Mn2O3 (R-3c): calculated and measured properties

Lattice constant c
- calculated, GGA-PBEsol: 13.6 Å
- measured: 14.12 Å (corundum)

Lattice constant a
- calculated, GGA-PBEsol: 4.783 Å
- measured: 5.04 Å (corundum)